First-principles data

crystal; symmetry; system; theory; remark; result
m-hafnia; -; point defect S_O, charge -1, spin 1/2, on the O site with 3 Hf at a mean 2.08 Å, about C1 symmetry, nucleus: S with 3 Hf at 2.37 to 2.52 Å and 2 O at 2.66 to 2.70 Å, part of the defect, 2.39 Å from the atom with the most spin; PBEsol on HSE06 geometries; -; "e²Qq/h of ³³S -7.17 MHz; N↑ − N↓ in the atom's Voronoi cell 0.014 electrons"
diamond cubic silicon; -; O_i–S_Si pair, charge +1, spin 1/2, about C1 symmetry, nucleus: S with 3 Si at 2.26 to 2.36 Å, part of the defect, 2.93 Å from the atom with the most spin; HSE06; -; "e²Qq/h of ³³S 15.1 MHz; quadrupolar asymmetry parameter ηQ 0.49; N↑ − N↓ in the atom's Voronoi cell 0.062 electrons; net s-electron spin within the atom's projector augmented-wave sphere 0.024 electrons; site-projected net spin of p character (PAW sphere) 0.011 electrons; d-orbital spin population in the atom's PAW sphere 0.003 electrons"
β-silicon nitride; P6_3/m, no. 176; point defect S_N, charge -2, spin 1/2, on the N site with 3 Si at a mean 1.74 Å, about C1 symmetry, nucleus: S with 2 Si at 2.21 to 2.22 Å, part of the defect, 2.21 Å from the atom with the most spin; r2SCAN on HSE06 geometries; this charge is never the stable one; "e²Qq/h of ³³S 13.0 MHz; N↑ − N↓ in the atom's Voronoi cell 0.136 electrons"
α-quartz silicon dioxide; P3_221, no. 154; point defect S_O, charge +1, spin 1/2, about C1 symmetry, nucleus: S with 2 Si at 2.17 to 2.18 Å, part of the defect and with the most spin; DD-PBE0 on HSE06 geometries; -; "e²Qq/h of ³³S -35.6 MHz; N↑ − N↓ in the atom's Voronoi cell 0.869 electrons"